formula; system; theory; remark; result
second intermediate in the aqueous cleavage of the Si-Si bond of SiH(SiH3)(OH)-SiH3 (a cluster model of silicon) by HF with H3O⁺; "3 further explicit waters, etchant at 1 mol/L, its parts already together, associative path; at this point: adduct"; ωB97M-V/SMD//B3LYP-D4; -; "Si-Si Wiberg bond order (bond to the leaving group) 0.98; intrinsic atomic orbital charge on the central Si 0.68 e; intrinsic atomic orbital charge on the leaving Si 0.37 e; Si-F Wiberg bond order (new bond) 0.49"
wurtzite Al0.67Sc0.33N with Mg on 4.17% of the cation sites and Ti on 4.17% of the cation sites; stress-free, one quasi-random Al28Sc16Ti2Mg2N48 cell, lowest unconstrained path found for polarization reversal in 48 formula units; HSE06 on r²SCAN+rVV10 geometries; not checked against measurements; switching barrier 41.4 meV per formula unit
polar orthorhombic (Pca21) Hf0.5Zr0.5O2 with Si on 3.12% of the cation sites and Ce on 3.12% of the cation sites; stress-free, one quasi-random Hf15Zr15SiCeO64 cell, uniform polarization reversal with the polar and spacer layers swapping roles; LDA; not checked against measurements; "energy of the reversed state relative to the start, with the dopants left in place 5.7 meV per formula unit; spontaneous polarization (half the charge switched along c) 51.8 μC/cm²"
lithium interstitial in amorphous W₃₉Si₂₃N₃₈; relaxation started from the biggest holes in the network, averaged over sites; r2SCAN; "not checked against measurements; a learned potential made the glass; the glass settled further at some sites"; solution energy (against bulk Li) -1.34 eV
InGaZnO₄ (space group R3m) with 6.25% Sc substitution on the Zn sublattice (7.7×10²⁰ cm⁻³); crystalline, Ga and Zn in distinct layers, ordered neutral dopants, lattice constants fixed at pristine r2SCAN values, SOC neglected; r2SCAN; the same calculation in HSE06 missed its lab check; "rise of the absorption edge (undoped host with as many electrons in rigid bands) 1.005 eV; optical effective mass (undoped host with as many electrons in rigid bands) 0.391 m_e; unscreened plasma energy (undoped host with as many electrons in rigid bands) 1.64 eV"
thermal ALD of Cu on Cu(111) from [CuI]3, then chd; doses: 10 Pa for 2 s then 100 Pa for 10 s, with 5 s purges, chd: 1,3-cyclohexadiene; a mean-field microkinetic model on RPBE//rev-vdW-DF2 (worse than guessing on published processes); "this model missed its lab check; growth may be false or begin too cold, as the functionals may put it too far downhill; unlimited, CVD-like growth from an endless supply of gas"; "net Cu growth per cycle (300 °C) 0.20 atoms/nm²; net Cu growth per cycle (400 °C) 8.1 atoms/nm²"
NiCl₂(10-14) plus one NiCl₂ unit; reaction Ni(NMe3)* + NMe3(g) → Ni(NMe3)2* at the added Ni atom (originally bonded to 4 Cl), periodic surface cell, 1.44 nm² in area; r²SCAN+rVV10; not checked against measurements; reaction energy of the ligand's uptake -0.80 eV
theta-aluminium oxide; hafnium–magnesium complex (Hf_Al–Mg_Al), charge +1, spin 1/2, on the Al site with 6 O at a mean 1.93 Å and the Al site with 6 O at a mean 1.93 Å, about C1 symmetry, nucleus: O with 3 Al at 1.76 to 1.89 Å, 2.93 Å from the atom with the most spin; HSE06; HSE06, which gave the structure, may spread the hole too far; "principal ¹⁷O hyperfine value (smallest in size) 0.50 MHz; principal ¹⁷O hyperfine value (middle in size) 0.59 MHz; principal ¹⁷O hyperfine value (largest in size) -19.8 MHz; core-polarization part of the isotropic ¹⁷O hyperfine coupling 5.43 MHz"